crystal, symmetry, system, method, relative enthalpy ΔH vs. the Pa-3 polymorph [meV atom⁻¹]
seifertite (silica), Pbcn, at 8 GPa, PET-MAD-S 1.6+D3(BJ) (machine-learned potential), -318.4